{"formula": "(130)-oriented Sr2LaO3 surface", "sg": "#71", "xc": "r²SCAN", "surface formation energy [J/m2]": 0.54}